{"compound": "anatase titanium dioxide", "system": "Cr_{Ti}, charge -1, spin 3/2, about D2d symmetry, nucleus: Ti with 6 O at 1.90 to 2.01 Å, 3.01 Å from the atom with the most spin, mean of 4 alike", "method": "PBEsol on HSE06 geometries", "remark": "not checked against measurements", "nuclear quadrupole coupling constant CQ of ⁴⁷Ti [MHz]": -6.53}